Calculated properties

fluorinated wurtzite ZnO(101̄0) with 11.9 F per nm², surface O atom (bonded to 3 Zn, and to Xe of the adsorbate; 1.4 Å below the adsorbate-free surface's top heavy atom) beside reacted XeF2 (split into FXe (on O) and F (on Zn)), coverage 0.75 per nm² by r²SCAN+rVV10 (remark: the surface is metastable, as it has a lower form; other products may be lower) => minimum O–Zn bond length 1.95 Å, longest O–Zn bond length 2.25 Å, interatomic distance of the O-Xe bond (substrate to adsorbate) 2.15 Å